| compound | symmetry | system | functional | remark | result |
|---|---|---|---|---|---|
| α-Al2O3 | R-3c | Cr on Al's site, charge -1, spin 2, about C1 symmetry, nucleus: O with 3 Al at 1.81 to 1.93 Å and 1 Cr at 2.17 Å, 2.17 Å from the atom with the most spin | HSE06 | - | isotropic ¹⁷O hyperfine coupling a -8.23 MHz; axial ¹⁷O hyperfine coupling b (A∥ = a + 2b) -1.03 MHz; quadrupole coupling eQVzz/h of ¹⁷O 2.66 MHz; field-gradient asymmetry η 0.62; net spin on the atom (in its Voronoi cell) 0.044 electrons; net s spin on the atom (in its PAW sphere) 0.003 electrons |
| baddeleyite-type HfO2 | - | silver interstitial, charge +2, spin 1/2, about Ci symmetry, nucleus: O with 1 Ag at 2.07 Å and 3 Hf at 2.17 to 2.20 Å, 2.07 Å from the atom with the most spin, mean of 2 alike | DD-PBE0 on HSE06 geometries | - | isotropic ¹⁷O hyperfine coupling a -38.0 MHz; axial ¹⁷O hyperfine coupling b (A∥ = a + 2b) -25.4 MHz; quadrupole coupling eQVzz/h of ¹⁷O -4.30 MHz; net spin on the atom (in its Voronoi cell) 0.145 electrons |
| rutile TiO2 | No. 136 | technetium-for-titanium substitution, charge -2, spin 3/2, about Cs symmetry, nucleus: O with 2 Ti at 1.93 to 1.95 Å and 1 Tc at 2.00 Å, 2.0 Å from the atom with the most spin | r2SCAN on HSE06 geometries | this charge is never the stable one; in a test radical the isotropic part was over 25% off the all-electron value | isotropic ¹⁷O hyperfine coupling a -1.86 MHz; axial ¹⁷O hyperfine coupling b (A∥ = a + 2b) 1.27 MHz |
| monoclinic ZrO2 | P21/c | Ir on Zr's site, charge +2, spin 3/2, about C1 symmetry, nucleus: O with 1 Ir at 1.98 Å and 3 Zr at 2.23 to 2.42 Å, 1.98 Å from the atom with the most spin | DD-PBE0 on HSE06 geometries | - | isotropic ¹⁷O hyperfine coupling a -4.06 MHz; axial ¹⁷O hyperfine coupling b (A∥ = a + 2b) 4.38 MHz; quadrupole coupling eQVzz/h of ¹⁷O -4.85 MHz; net spin on the atom (in its Voronoi cell) 0.138 electrons |
| alpha-quartz SiO2 | No. 154 | sulfur-for-oxygen substitution next to the oxygen self-interstitial, charge +1, spin 1/2, about C1 symmetry, nucleus: O with 2 Si at 1.61 to 1.62 Å, 3.2 Å from the atom with the most spin | HSE06 | - | isotropic ¹⁷O hyperfine coupling a -7.29 MHz; axial ¹⁷O hyperfine coupling b (A∥ = a + 2b) -2.03 MHz; quadrupole coupling eQVzz/h of ¹⁷O -5.35 MHz; field-gradient asymmetry η 0.30; net spin on the atom (in its Voronoi cell) 0.015 electrons; net s spin on the atom (in its PAW sphere) 0.001 electrons |
| rutile GeO2 | No. 136 | iron-for-germanium substitution, charge -1, spin 5/2, about D2h symmetry, nucleus: O with 2 Ge at 1.84 to 1.85 Å and 1 Fe at 1.96 Å, 1.96 Å from the atom with the most spin, mean of 4 alike | r2SCAN on HSE06 geometries | in a test radical the isotropic part was over 25% off the all-electron value | isotropic ¹⁷O hyperfine coupling a -15.1 MHz; axial ¹⁷O hyperfine coupling b (A∥ = a + 2b) -2.56 MHz |
| HfSiO4 | No. 141 | phosphorus-for-silicon substitution next to a titanium-for-hafnium substitution, charge -1, spin 1, about Cs symmetry, nucleus: O with 1 Si at 1.60 Å, 1 Hf at 2.12 Å and 1 Ti at 2.13 Å, 2.13 Å from the atom with the most spin | DD-PBE0 on HSE06 geometries | - | isotropic ¹⁷O hyperfine coupling a 5.28 MHz; axial ¹⁷O hyperfine coupling b (A∥ = a + 2b) -0.17 MHz; quadrupole coupling eQVzz/h of ¹⁷O -2.93 MHz; net spin on the atom (in its Voronoi cell) 0.042 electrons |
| MgO | Fm-3m | B on Mg's site next to Na on Mg's site, charge -1, spin 1/2, about Cs symmetry, nucleus: O with 5 Mg at 1.96 to 2.05 Å, 2.76 Å from the atom with the most spin | DD-PBE0 on HSE06 geometries | - | isotropic ¹⁷O hyperfine coupling a -38.7 MHz; axial ¹⁷O hyperfine coupling b (A∥ = a + 2b) -4.15 MHz; quadrupole coupling eQVzz/h of ¹⁷O 1.60 MHz; net spin on the atom (in its Voronoi cell) 0.037 electrons |
| ordered Hf0.5Zr0.5O2 | No. 7 | tungsten-for-hafnium substitution, polar orthorhombic phase, Hf and Zr in alternate (001) planes, charge -2, spin 1, about C1 symmetry, nucleus: O with 2 Zr at 1.99 to 2.10 Å and 1 W at 2.07 Å, 2.07 Å from the atom with the most spin | r2SCAN on HSE06 geometries | this charge is never the stable one; in a test radical the isotropic part was over 25% off the all-electron value | isotropic ¹⁷O hyperfine coupling a -5.73 MHz; axial ¹⁷O hyperfine coupling b (A∥ = a + 2b) 2.64 MHz |
| monoclinic Ga2O3 | - | titanium-for-gallium substitution, charge 0, spin 1/2, on the Ga site with 6 O at a mean 2.00 Å, about Cs symmetry, nucleus: O with 2 Ga at 1.84 Å and 1 Ti at 1.96 Å, 1.96 Å from the atom with the most spin | r2SCAN on HSE06 geometries | in a test radical the isotropic part was over 25% off the all-electron value | isotropic ¹⁷O hyperfine coupling a 5.22 MHz; axial ¹⁷O hyperfine coupling b (A∥ = a + 2b) 0.61 MHz |
| ZnO | - | manganese-for-zinc substitution, charge 0, spin 5/2, about C3v symmetry, nucleus: O with 3 Zn at 1.96 to 1.97 Å and 1 Mn at 2.03 Å, 2.03 Å from the atom with the most spin, mean of 3 alike | r2SCAN on HSE06 geometries | in a test radical the isotropic part was over 25% off the all-electron value | isotropic ¹⁷O hyperfine coupling a -8.52 MHz; axial ¹⁷O hyperfine coupling b (A∥ = a + 2b) -0.62 MHz |
| hexagonal La2O3 | - | nickel-for-lanthanum substitution, charge -2, spin 1/2, about C1 symmetry, nucleus: O with 4 La at 2.32 to 2.69 Å, 3.36 Å from the atom with the most spin | DD-PBE0 on HSE06 geometries | - | isotropic ¹⁷O hyperfine coupling a -3.14 MHz; axial ¹⁷O hyperfine coupling b (A∥ = a + 2b) -1.72 MHz; quadrupole coupling eQVzz/h of ¹⁷O -1.41 MHz; net spin on the atom (in its Voronoi cell) 0.011 electrons |